Compound, System, Theory, Remark, Result
W(110) with 3.5 Br per nm² on its terrace, "etch step *WBr + *Br → WBr2(g) (the W is an adatom, and takes Br from the terrace), 1.13 nm² cell", RPBE//r2SCAN+rVV10, not checked against measurements; its electronic state is in doubt, reaction energy with the products still adsorbed 0.02 eV
gas-phase dissociative ionization e⁻ + AsH2(NEtMe) → AsH2 + NEtMe⁺ (rearranged) + 2 e⁻, -, CCSD(T)//ωB97X-D3(BJ), not checked against measurements, "Eth (thermochemical, 0 K) 7.48 eV"
amorphous InGaZnO4 (cooled at 270 K/ps), "O atom (bonded to 1 In and 2 Ga; 3.28 Å from the defect) at interstitial H (charge +1; as a hydroxyl; nearest metals Ga at 2.3 Å, Zn at 2.5 Å, Zn at 2.7 Å, In at 2.8 Å and In at 3.5 Å)", r²SCAN, such values missed their lab check; a learned potential made the glass; includes a lasting rearrangement of the glass, C_Q(¹⁷O) 4.42 MHz; electric-field-gradient (EFG) asymmetry η 0.15
second transition state in the aqueous cleavage of the Si-O bond of SiH(OSiH3)2-OSiH3 (a cluster model of hydrogen silsesquioxane) by acid hydrolysis with H3O⁺, "3 further explicit waters, etchant at 1 mol/L, associative path; at this point: Si-O breaks and H transfer", B3LYP-D4/C-PCM, -, length of the Si–O bond to the leaving group 2.101 angstrom; magnitude of the unstable-mode frequency 502 cm^-1
"initially bare TiN(100), then modified (added F: 16.8 per nm²)", "recoil ejection of F from the surface, kick along the outward normal to the F atom, which has 1 F-Ti bond to the surface and is outermost, 0.71 nm² cell at 0 K", r2SCAN molecular dynamics, not checked against measurements, estimated outward kinetic energy of the ejected F atom after a recoil of 8.108 eV 2.30 eV
transition state for the gas-phase silylation reaction AlCl3 + SiHCl3 → Al(SiCl3)Cl2 + HCl, reaction path with 2S+1 = 1, ωB97X-D3(BJ), -, length of the Al-Cl bond being cleaved 2.31 angstrom; Mayer bond order (MBO) of the Al–Cl bond being broken 0.67; length of the H-Si bond being cleaved 2.02 angstrom; Mayer bond order (MBO) of the H–Si bond being broken 0.24; length of the forming Al–Si bond 2.54 angstrom; MBO(Al···Si) for the bond being formed 0.58
ZrO2 in the polar orthorhombic Pca2_1 structure with Y replacing 6.25% of the cations and O vacancies on 1.56% (compensating) and 3.12% (uncompensated) of the O sites, "fully relaxed, one Zr30Y2O61 SQS, uniform shift-across (SA) switching path through Pbcm, O passing through the cation planes", r²SCAN, the same calculation in r2SCAN+rVV10 missed its lab check; real films switch at far lower fields, "forward-switching intrinsic Ec, from the steepest gradient of the energy–polarization path 14.9 MV/cm; Ec,int from the path's maximum slope, backward direction 13.0 MV/cm"
monoanion [Ga(C2O4)2(H2O)2]⁻ in water solution, "octahedral, singlet, ligand bound by 4 carboxyl O; ligand, in any protonation state: oxalate", ωB97M-V/SMD//B3LYP-D4 with no outer waters, -, HOMO energy level (E_HOMO) -10.065 eV; E_LUMO (possibly a diffuse state) 0.603 eV; solvation energy from a continuum solvent model -410.2 kJ/mol; μ (center-of-mass origin) 20.29 D
an adatom of Ti on free-standing monolayer PdS2 (pentagonal), -, HSE06, "such sites, shapes and spins missed their lab check", "net magnetic moment from spin at q = +1 1 Bohr magnetons; shortest Ti–S bond length, charge state +1 2.23 angstrom; Bader net charge on titanium in charge state +1 1.62 e; net magnetic moment from spin at q = 0 0.0 Bohr magnetons; shortest Ti–S bond length, charge state 0 2.14 angstrom; Bader net charge on titanium in charge state 0 1.76 e"
the gas-phase reaction Ti(N(CH3)2)4 + SiH(NH2)3 → TiH(N(CH3)2)3 + Si(NH2)3(N(CH3)2), second reactant: a molecular model of a hydride on nitride; surface modeled: silicon nitride, PW6B95-D3(BJ)//ωB97X-D3(BJ), not checked against measurements, enthalpy of reaction at 298 K 25.8 kJ/mol
clean (110) facet of Mo, "1,2,4-triazole adsorbed, 1.12 nm² supercell", r2SCAN+rVV10, -, dipole moment change per cell upon adsorption (positive end outward = positive) 0.36 e Å; Φ(with adsorbate) − Φ(without adsorbate) -0.61 eV; ZPE correction to E_ads -0.05 eV; molar entropy of adsorption (harmonic) at 250 °C and 1 bar -197 J/(mol K)
H_fcc/Ru(0001) at θ_H = 1, "surface Ru atom (bonded to 2 H and 9 Ru; level with the adsorbate-free surface's top heavy atom; one of 3 alike) beside reacted atomic F (turned into HF (with H from the slab, with no bond to the surface)), 0.99 nm⁻² coverage", r2SCAN+rVV10, other products may be lower, d_Ru-H 1.88 angstrom; length of the shortest ruthenium–ruthenium bond 2.60 angstrom; length of the longest ruthenium–ruthenium bond 2.72 angstrom